{"formula": "N₂ adsorbed on NaF(001) under −1% strain", "xc": "PBE-D3", "vacuum level shift [eV]": -0.030}